Simulation summary

Crystal, Case, Functional, Remark, Result
4H-carborundum, "Si_i defect, 4H, q = 0, Cs symmetry", RPBE at r²SCAN's lattice, further local modes may be missing, defect bond length d_Si-C (shortest) 1.778 Å
bare TiN (100) substrate, "Si atom (bonded to 3 C and Cl) of intact adsorbed SiMe3Cl, at a coverage of 0.86/nm²", r²SCAN+rVV10, "at best metastable, as a reacted form is lower", r(Si-C) 1.86 Å; r(Si-Cl) 2.11 Å; height relative to the topmost heavy atom of the surface before adsorption 3.7 Å
"Mo(110)-(2×1)-O (θ = 1/2, 3-fold hollow sites)", "Si atom (in C3H9Si; bonded to 3 C, and to O of the surface) of the adsorbed product of the step SiMe3(NMe2) → SiMe3* + NMe2*, at a coverage of 0.89/nm²", r²SCAN+rVV10, the product may have lower forms, r(Si-C) 1.86 Å; Si(adsorbate)-O(surface) bond distance 1.71 Å; height relative to the topmost heavy atom of the surface before adsorption 2.0 Å
bare monoclinic HfO2(-111), "Si atom (in C3H9Si; bonded to 3 C, and to O of the surface) of the adsorbed product of the step SiMe3(NMe2) → SiMe3* + NMe2*, coverage 0.76 per nm²", r²SCAN+rVV10, the product may have lower forms, r(Si-C) 1.87 Å; Si(adsorbate)-O(surface) bond distance 1.66 Å; height relative to the topmost heavy atom of the surface before adsorption 1.7 Å
clean p(2×2)-reconstructed Si0.5Ge0.5(100) surface with asymmetric dimers, "Si atom (in C3H9Si; bonded to 3 C, and to Ge of the surface) of reacted SiMe3Cl (split into C3H9Si (on Ge) and Cl (on Si)), at a coverage of 0.82/nm²", r²SCAN+rVV10, one random arrangement of the alloy; other products may be lower, r(Si-C) 1.87 Å; Si(adsorbate)-Ge(surface) bond distance 2.39 Å; height relative to the topmost heavy atom of the surface before adsorption 1.8 Å